Simulation summary

hafnium zirconate (No. 7), nearest-neighbor Mg_Hf–La_Hf pair, compositionally ordered alloy; r2SCAN (remark: the host may rearrange around Mg_Hf(0)); complex binding energy (positive if bound) for (La_Hf–Mg_Hf)′ from La_Hf′ + Mg_Hf^{×} 1.23 eV